Simulation summary

A surface Rh atom (bonded to 9 Rh, and to N and 3 Si of the adsorbate; level with the adsorbate-free surface's top heavy atom) beside reacted trisilylamine (split into H3NSi3 (on Rh) and 6 × H (on Rh)) on adsorbate-free Rh (111) facet (at a coverage of 1.01/nm²) was studied in PBEsol ΔSCF on r2SCAN+rVV10 geometries (remark: its lab check passed, but had no case like this; other products may be lower), where its Fermi-referenced Rh 3d5/2 XPS binding energy calibrated to a single measured peak equals 307.33 eV and its Rh 3d5/2 binding energy shift relative to the substrate peak equals 0.11 eV.